{"formula": "In2Ga2PSb3", "sg": "P3m1", "case": "-2.4% biaxial strain in the (0001) plane", "xc": "GGA-PBEsol", "E_strain [meV per atom]": 11.22, "mean in-plane stress (negative in compression) [GPa]": -2.531}
{"formula": "V2Ru4ZnSi", "sg": "P4/nmm", "case": "+3% biaxial strain in the (100) plane", "xc": "r²SCAN", "remark": "doubtful", "E_strain [meV per atom]": 30.56}
{"formula": "YZrTiNi9", "sg": "R3m", "case": "+2% biaxial strain in the (0001) plane", "xc": "SevenNet-0 (machine-learned potential)", "E_strain [meV per atom]": 8.254, "mean in-plane stress (negative in compression) [GPa]": 4.765}
{"formula": "C14 TaCo2", "case": "+2.4% biaxial strain in the (10-10) plane", "xc": "PET-OMat-S (machine-learned potential)", "E_strain [meV per atom]": 16.99, "mean in-plane stress (negative in compression) [GPa]": 8.612}
{"formula": "SrCu6F8", "sg": "R-3", "case": "+2.25% biaxial strain in the (0001) plane", "xc": "MACE-MPA-0 (machine-learned potential)", "E_strain [meV per atom]": 2.903, "mean in-plane stress (negative in compression) [GPa]": 1.550}
{"formula": "Hf5Bi4", "sg": "I4/m", "case": "+1.6% biaxial strain in the (001) plane", "xc": "GGA-PBEsol", "remark": "doubtful", "E_strain [meV per atom]": 3.760}
{"formula": "As2Se3", "case": "ultrathin sheet, -1.2% biaxial strain in its plane", "xc": "MACE-MPA-0 (machine-learned potential)", "E_strain [meV per atom]": 1.443, "mean in-plane 2D stress (positive = tensile) [N/m]": -0.530}
{"formula": "Sr3Ta2O8", "sg": "R-3m", "case": "+2% uniaxial strain along [1-100], other dimensions held", "xc": "MACE-MPA-0 (machine-learned potential)", "E_strain [meV per atom]": 1.613, "uniaxial stress (+ tensile, − compressive) [GPa]": 1.553}
{"formula": "InGa4P4Sb", "sg": "Imm2", "case": "+2% biaxial strain in the (001) plane, other dimensions held", "xc": "GFN1-xTB (tight binding)", "E_strain [meV per atom]": 8.660, "mean in-plane stress (negative in compression) [GPa]": 2.763}
{"formula": "Ta2Ru4CoNi", "sg": "P4/mmm", "case": "-2% uniaxial strain along [001]", "xc": "r²SCAN", "remark": "doubtful", "E_strain [meV per atom]": 2.833}
{"formula": "Cs2PdF3Br", "sg": "Amm2", "case": "-1.5% biaxial strain in the (001) plane", "xc": "SevenNet-0+D3(BJ) (machine-learned potential)", "E_strain [meV per atom]": 1.280, "mean in-plane stress (negative in compression) [GPa]": -0.526}
{"formula": "Ti6CoPt", "sg": "I4/mmm", "case": "+2% biaxial strain in the (001) plane, other dimensions held", "xc": "MACE-MPA-0 (machine-learned potential)", "E_strain [meV per atom]": 12.60, "mean in-plane stress (negative in compression) [GPa]": 6.074}
{"formula": "C18H8N4O2", "sg": "C2/m", "case": "+2% uniaxial strain along [100], other dimensions held", "xc": "SevenNet-0+D3(BJ) (machine-learned potential)", "E_strain [meV per atom]": 0.327, "uniaxial stress (+ tensile, − compressive) [GPa]": 0.537}
{"formula": "alpha-cristobalite GeO2", "case": "-2.4% uniaxial strain along [110], other dimensions held", "xc": "GGA-PBEsol", "E_strain [meV per atom]": 0.903, "uniaxial stress (+ tensile, − compressive) [GPa]": -0.803}
{"formula": "Pb4SSe2Te", "sg": "C2/m", "case": "+1.5% biaxial strain in the (001) plane", "xc": "r²SCAN", "E_strain [meV per atom]": 3.813, "mean in-plane stress (negative in compression) [GPa]": 1.361}
{"formula": "La2HfRh4Ge3", "sg": "P-4m2", "case": "-1% biaxial strain in the (100) plane", "xc": "MACE-MPA-0 (machine-learned potential)", "E_strain [meV per atom]": 1.968, "mean in-plane stress (negative in compression) [GPa]": -1.638}
{"formula": "MoCo3Si4", "sg": "R3", "case": "+1% biaxial strain in the (0001) plane, other dimensions held", "xc": "GFN1-xTB (tight binding)", "E_strain [meV per atom]": 2.801, "mean in-plane stress (negative in compression) [GPa]": 2.950}
{"formula": "C4H16Cl6N2Pt", "sg": "Immm", "case": "-2.4% uniaxial strain along [100], other dimensions held", "xc": "r²SCAN+D3(BJ)", "E_strain [meV per atom]": 0.580, "uniaxial stress (+ tensile, − compressive) [GPa]": -0.635}
{"formula": "WPd2Pt", "sg": "I4/mmm", "case": "+3% biaxial strain in the (001) plane", "xc": "MACE-MPA-0 (machine-learned potential)", "E_strain [meV per atom]": 25.32, "mean in-plane stress (negative in compression) [GPa]": 7.969}
{"formula": "W3Mo2", "sg": "Fmmm", "case": "-1.5% uniaxial strain along [001]", "xc": "SevenNet-l3i5 (machine-learned potential)", "E_strain [meV per atom]": 2.352, "uniaxial stress (+ tensile, − compressive) [GPa]": -3.099}
{"formula": "WSnO4", "sg": "Pnna", "case": "+3% shear strain between [001] and [100]", "xc": "PET-OMAD-S+D3(BJ) (machine-learned potential)", "E_strain [meV per atom]": 1.941, "tangential stress [GPa]": 1.357}
{"formula": "fluorite-type PtSn2", "case": "+2.25% shear strain between [110] and [001]", "xc": "PET-MAD-S 1.6 (machine-learned potential)", "E_strain [meV per atom]": 0.566, "tangential stress [GPa]": 0.372}
{"formula": "NaLiGeTeO6", "sg": "R3", "case": "-2% biaxial strain in the (0001) plane", "xc": "r²SCAN", "E_strain [meV per atom]": 10.81, "mean in-plane stress (negative in compression) [GPa]": -7.546}
{"formula": "CsInMo2O8", "sg": "P-3m1", "case": "+2.4% uniaxial strain along [11-20], other dimensions held", "xc": "MACE-MPA-0 (machine-learned potential)", "E_strain [meV per atom]": 1.462, "uniaxial stress (+ tensile, − compressive) [GPa]": 1.517}
{"formula": "NiSe2", "sg": "C2/m", "case": "+3.6% biaxial strain in the (001) plane, other dimensions held", "xc": "PET-OMAD-S (machine-learned potential)", "E_strain [meV per atom]": 28.06, "mean in-plane stress (negative in compression) [GPa]": 6.689}
{"formula": "CuIn5", "sg": "P4/mmm", "case": "-1.5% biaxial strain in the (100) plane", "xc": "PET-MAD-S 1.6 (machine-learned potential)", "E_strain [meV per atom]": 1.252, "mean in-plane stress (negative in compression) [GPa]": -0.498}
{"formula": "W3S2Se2Te2", "sg": "P3m1", "case": "-1% biaxial strain in the (0001) plane", "xc": "rev-vdW-DF2", "E_strain [meV per atom]": 3.132, "mean in-plane stress (negative in compression) [GPa]": -2.256}
{"formula": "Ti3Te4", "sg": "R-3", "case": "+2% biaxial strain in the (0001) plane", "xc": "GGA-PBEsol", "E_strain [meV per atom]": 1.686, "mean in-plane stress (negative in compression) [GPa]": 0.528}
{"formula": "C14H4S12", "sg": "P-1", "case": "-2% biaxial strain in the (001) plane", "xc": "r²SCAN+D3(BJ)", "E_strain [meV per atom]": 0.800, "mean in-plane stress (negative in compression) [GPa]": -0.562}
{"formula": "Co4Cu3", "sg": "I4/mmm", "case": "-3% uniaxial strain along [100], other dimensions held", "xc": "MEAM (force field)", "E_strain [meV per atom]": 10.14, "uniaxial stress (+ tensile, − compressive) [GPa]": -9.924}
{"formula": "Pb4Sn3Se2Te5", "sg": "R3m", "case": "-1.5% biaxial strain in the (0001) plane", "xc": "GGA-PBEsol", "E_strain [meV per atom]": 3.070, "mean in-plane stress (negative in compression) [GPa]": -1.061}
{"formula": "W2Mo2S5Te3", "sg": "P3m1", "case": "-2.4% uniaxial strain along [11-20]", "xc": "BEEF-vdW", "E_strain [meV per atom]": 7.032, "uniaxial stress (+ tensile, − compressive) [GPa]": -4.339}